N-type conduction in Sr2NCl (space group R-3m) was studied in r2SCAN + spin-orbit coupling, where its Seebeck coefficient at 900 K (doping 1e+18 per cm³) equals -671 μV/K, its Seebeck coefficient at 900 K (doping 1e+19 per cm³) equals -473 μV/K, its Seebeck coefficient at 900 K (doping 1e+20 per cm³) equals -279 μV/K and its Seebeck coefficient at 900 K (doping 1e+21 per cm³) equals -113 μV/K.
P-type transport in Ca2GeSiN4 (space group I-4) was studied in r2SCAN + spin-orbit coupling, where its Seebeck coefficient at 900 K (doping 1e+18 per cm³) equals 853 μV/K, its Seebeck coefficient at 900 K (doping 1e+19 per cm³) equals 655 μV/K, its Seebeck coefficient at 900 K (doping 1e+20 per cm³) equals 457 μV/K and its Seebeck coefficient at 900 K (doping 1e+21 per cm³) equals 259 μV/K.
Holes in IrAl3 (space group P63/mmc) was studied in HSE06 + spin-orbit coupling, where its Seebeck coefficient at 900 K (doping 1e+18 per cm³) equals -8 μV/K, its Seebeck coefficient at 900 K (doping 1e+19 per cm³) equals -8 μV/K, its Seebeck coefficient at 900 K (doping 1e+20 per cm³) equals -8 μV/K and its Seebeck coefficient at 900 K (doping 1e+21 per cm³) equals -7 μV/K.
Electrons in ZnP4 (space group P41212) was studied in r2SCAN + spin-orbit coupling (remark: The undoped crystal's own electrons and holes change the coefficient by 10 μV/K or more up to 10¹⁸ per cm³ at 900 K, and the second set's often at heavier doping and lower temperature too. Those values hang on the gap, and on giving electrons and holes the same relaxation time. r2SCAN usually makes a gap too narrow. HSE06 gives these bands a gap of 1.55 eV), where its Seebeck coefficient at 900 K (doping 1e+18 per cm³) equals -446 μV/K, its Seebeck coefficient at 900 K (doping 1e+19 per cm³) equals -561 μV/K, its Seebeck coefficient at 900 K (doping 1e+20 per cm³) equals -370 μV/K and its Seebeck coefficient at 900 K (doping 1e+21 per cm³) equals -180 μV/K.
Within r2SCAN + spin-orbit coupling, electrons in Cs2KRhF6 (space group Fm-3m) is found to have a Seebeck coefficient at 900 K (doping 1e+18 per cm³) of -816 μV/K, a Seebeck coefficient at 900 K (doping 1e+19 per cm³) of -618 μV/K, a Seebeck coefficient at 900 K (doping 1e+20 per cm³) of -419 μV/K and a Seebeck coefficient at 900 K (doping 1e+21 per cm³) of -219 μV/K.
Electrons in InSnSe3 (space group P-1) was studied in HSE06 + spin-orbit coupling, where its Seebeck coefficient at 900 K (doping 1e+18 per cm³) equals 4 μV/K, its Seebeck coefficient at 900 K (doping 1e+19 per cm³) equals 4 μV/K, its Seebeck coefficient at 900 K (doping 1e+20 per cm³) equals 3 μV/K and its Seebeck coefficient at 900 K (doping 1e+21 per cm³) equals -6 μV/K.
Within r2SCAN + spin-orbit coupling, p-type transport in Y3In3HfSe8 (space group R-3m) (remark: The undoped crystal's own electrons and holes change the coefficient by 10 μV/K or more up to 10¹⁸ per cm³ at 600 K and up to 10¹⁹ at 900 K, and the second set's often at heavier doping and lower temperature too. Those values hang on the gap, and on giving electrons and holes the same relaxation time. r2SCAN usually makes a gap too narrow. HSE06 gives these bands a gap of 0.60 eV) is found to have a Seebeck coefficient at 900 K (doping 1e+18 per cm³) of 125 μV/K, a Seebeck coefficient at 900 K (doping 1e+19 per cm³) of 200 μV/K and a Seebeck coefficient at 900 K (doping 1e+20 per cm³) of 117 μV/K.
Within HSE06 + spin-orbit coupling, n-type conduction in Nb2Ru3Sn2 (space group R3m) is found to have a Seebeck coefficient at 900 K (doping 1e+18 per cm³) of -260 μV/K, a Seebeck coefficient at 900 K (doping 1e+19 per cm³) of -375 μV/K, a Seebeck coefficient at 900 K (doping 1e+20 per cm³) of -206 μV/K and a Seebeck coefficient at 900 K (doping 1e+21 per cm³) of -66 μV/K.
P-type transport in LaBiO4 (space group C2/c) was studied in r2SCAN + spin-orbit coupling (remark: The undoped crystal's own electrons and holes change the coefficient by 10 μV/K or more up to 10¹⁸ per cm³ at 900 K, and the second set's often at heavier doping and lower temperature too. Those values hang on the gap, and on giving electrons and holes the same relaxation time. r2SCAN usually makes a gap too narrow. HSE06 gives these bands a gap of 2.49 eV), where its Seebeck coefficient at 900 K (doping 1e+18 per cm³) equals 853 μV/K, its Seebeck coefficient at 900 K (doping 1e+19 per cm³) equals 682 μV/K, its Seebeck coefficient at 900 K (doping 1e+20 per cm³) equals 484 μV/K and its Seebeck coefficient at 900 K (doping 1e+21 per cm³) equals 288 μV/K.
N-type conduction in Mg2TiGeN4 (space group Pmn2_1) was studied in HSE06 + spin-orbit coupling, where its Seebeck coefficient at 900 K (doping 1e+18 per cm³) equals -689 μV/K, its Seebeck coefficient at 900 K (doping 1e+19 per cm³) equals -491 μV/K, its Seebeck coefficient at 900 K (doping 1e+20 per cm³) equals -296 μV/K and its Seebeck coefficient at 900 K (doping 1e+21 per cm³) equals -130 μV/K.
N-type conduction in Cs2HgF4 (space group I4/mmm) was studied in r2SCAN + spin-orbit coupling, where its Seebeck coefficient at 900 K (doping 1e+18 per cm³) equals -584 μV/K, its Seebeck coefficient at 900 K (doping 1e+19 per cm³) equals -387 μV/K, its Seebeck coefficient at 900 K (doping 1e+20 per cm³) equals -200 μV/K and its Seebeck coefficient at 900 K (doping 1e+21 per cm³) equals -65 μV/K.
Within r2SCAN + spin-orbit coupling, holes in ZnSe (space group R3m) is found to have a Seebeck coefficient at 900 K (doping 1e+18 per cm³) of 659 μV/K, a Seebeck coefficient at 900 K (doping 1e+19 per cm³) of 461 μV/K, a Seebeck coefficient at 900 K (doping 1e+20 per cm³) of 269 μV/K and a Seebeck coefficient at 900 K (doping 1e+21 per cm³) of 113 μV/K.